Calculated properties

Janus PtSSe [P3m1, No. 156], atomically thin sheet, 4L | LDA (remark: doubtful) | density of states within about 0.2 eV of the Fermi level: 0.154 states/eV per atom